Calculated properties

Q: What does DFT (r2SCAN) give for a (1 0 0) slab of Zn8Ta (space group #139) (slab thickness = 8.2 Å)?
A: The surface energy is 0.97 J/m².

Task: estimate the SG4 result for the (001) surface of UWC2 (space group Pnma) (16.5 Å film) (remark: doubtful: it includes the strain energy of another functional's geometry).
Answer: surface energy 3.50 J/m²

Q: What does DFT (LDA) give for a (0 0 1) slab of ordered NaBr0.2I0.8 (space group #139) (slab thickness = 15.8 Å) (remark: doubtful: it includes the strain energy of another functional's geometry)?
A: The surface energy is 0.20 J/m².

Task: estimate the DFT (LDA) result for a (0 1 0) slab of Al2Ga3P4Sb (space group #44) (slab thickness = 5.9 Å) (remark: doubtful: it includes the strain energy of another functional's geometry).
Answer: surface energy 0.97 J/m²

Q: What does hybrid DFT (HSE06) give for the (11-20) surface of VMoMnFeAl (space group R3m) (6.1 Å film) (remark: doubtful: it includes the strain energy of another functional's geometry)?
A: The surface energy is 3.01 J/m².

Q: What does optPBE-vdW give for a (11-20) slab of VTiZr2N4 (space group #160) (slab thickness = 6.2 Å) (remark: doubtful: it includes the strain energy of another functional's geometry)?
A: The surface energy is 2.49 J/m².

Q: What does hybrid DFT (HSE06) give for a (11-20) slab of TaWVC3 (space group #156) (slab thickness = 6.1 Å) (remark: doubtful: it includes the strain energy of another functional's geometry)?
A: The surface energy is 2.90 J/m².

Task: estimate the vdW-DF result for the (100) surface of α-Sr2VO4 (space group I4/mmm) (3.8 Å film) (remark: doubtful: it includes the strain energy of another functional's geometry).
Answer: surface energy 1.09 J/m²

Task: estimate the SCAN+rVV10 result for a (0001) slab of Mo6Nb (space group #166) (slab thickness = 12.7 Å) (remark: doubtful: it includes the strain energy of another functional's geometry).
Answer: surface energy 3.70 J/m²

Q: What does DFT (PBEsol) give for a (0001) slab of Pb3Ba (space group #166) (slab thickness = 14.3 Å)?
A: The surface energy is 0.44 J/m².

Task: estimate the BEEF-vdW result for a (1 1 0) slab of GaIrRuCr (space group #216) (slab thickness = 4.2 Å) (remark: not the ground state; doubtful: it includes the strain energy of another functional's geometry).
Answer: surface energy 2.12 J/m²

Q: What does hybrid DFT (HSE06) give for a (1 1 1) slab of PtLi2H6 (space group #225) (slab thickness = 3.8 Å)?
A: The surface energy is 0.12 J/m².

Q: What does DFT (LDA) give for a (0 0 1) slab of Ti5Se4 (space group #87) (slab thickness = 3.4 Å) (remark: doubtful: it includes the strain energy of another functional's geometry)?
A: The surface energy is 1.51 J/m².

Q: What does DFT (PBEsol) give for the (101) surface of CaAuBi2 (space group P4/nmm) (12.6 Å film)?
A: The surface energy is 0.56 J/m².

Task: estimate the DFT (r2SCAN) result for the (100) surface of Ti3Sn2N5 (space group C2/m) (20.0 Å film) (remark: doubtful: it includes the strain energy of another functional's geometry).
Answer: surface energy -1.65 J/m²

Q: What does DFT (PBEsol) give for the (10-10) surface of TaTi2C3 (space group P-3m1) (10.7 Å film)?
A: The surface energy is 4.08 J/m².

Task: estimate the vdW-DF-C09 result for a (1 1 0) slab of MgBaGe (space group #198) (slab thickness = 15.3 Å) (remark: doubtful: it includes the strain energy of another functional's geometry).
Answer: surface energy 0.83 J/m²

Task: estimate the HSE12 result for a (0 1 0) slab of GaPt2Zr2 (space group #15) (slab thickness = 8.4 Å) (remark: doubtful: it includes the strain energy of another functional's geometry).
Answer: surface energy 1.89 J/m²

Task: estimate the DFT (PBEsol) result for a (1 1 0) slab of Ir5Cr (space group #38) (slab thickness = 5.7 Å) (remark: doubtful).
Answer: surface energy 3.27 J/m²

Task: estimate the DFT (PBEsol) result for a (1 1 0) slab of La4As2TeS (space group #74) (slab thickness = 12.2 Å).
Answer: surface energy 0.58 J/m²

Task: estimate the DFT (PBEsol) result for a (0 1 0) slab of Al2Ga2AsSb3 (space group #8) (slab thickness = 8.5 Å).
Answer: surface energy 0.60 J/m²

Q: What does DFT (PBEsol) give for a (1 1 0) slab of AuPd3Fe2 (space group #123) (slab thickness = 7.7 Å)?
A: The surface energy is 1.90 J/m².

Q: What does r²SCAN+rVV10 give for a (1 1 0) slab of Al4Y5La (space group #123) (slab thickness = 10.0 Å)?
A: The surface energy is 1.20 J/m².

Q: What does DFT (PBEsol) give for a (1 0 0) slab of GaAg2CaS4 (space group #121) (slab thickness = 6.8 Å)?
A: The surface energy is 0.41 J/m².

Task: estimate the WC result for a (1 0 0) slab of ordered InCl0.6I0.4 (space group #12) (slab thickness = 6.3 Å) (remark: doubtful: it includes the strain energy of another functional's geometry).
Answer: surface energy 0.12 J/m²

Q: What does hybrid DFT (HSE06) give for a (10-10) slab of ScS (space group #194) (slab thickness = 6.1 Å) (remark: doubtful: it includes the strain energy of another functional's geometry)?
A: The surface energy is 0.87 J/m².

Q: What does DFT (PBEsol) give for a (1 1 0) slab of Sr2Si (space group #62) (slab thickness = 6.4 Å)?
A: The surface energy is 0.57 J/m².

Q: What does DFT (PBEsol) give for the (100) surface of LaTiIr2Ga (space group I-4m2) (6.1 Å film)?
A: The surface energy is 1.60 J/m².

Task: estimate the MACE-MPA-0 (machine-learned potential) result for a (1 0 0) slab of PtV7 (space group #139) (slab thickness = 8.4 Å).
Answer: surface energy 2.33 J/m²

Q: What does MS-B86bl give for the (0001) surface of AgCu8 (space group R-3) (12.5 Å film) (remark: doubtful: it includes the strain energy of another functional's geometry)?
A: The surface energy is 1.49 J/m².

Q: What does MS0 give for the (100) surface of LiAuS2 (space group C2/m) (10.1 Å film)?
A: The surface energy is 0.19 J/m².

Q: What does DFT (LDA) give for a (0 0 1) slab of Sc3Se2S (space group #71) (slab thickness = 5.7 Å) (remark: doubtful: it includes the strain energy of another functional's geometry)?
A: The surface energy is 0.97 J/m².